Calculated properties

Q: What does r2SCAN give for LaSc2Ga2 [I4/mmm]?
A: The G is 37.0 GPa, the Young's modulus (Y) is 93.5 GPa, the lateral contraction ratio ν is 0.26, the density is 5.04 g/cm³, the K is 65.8 GPa and the universal elastic anisotropy (AU) is 0.97.

Q: What does r2SCAN give for AuSnF [C2]?
A: The distance between the nearest tin and fluorine atoms is 2.11 Å and the distance between the nearest gold and tin atoms is 2.74 Å.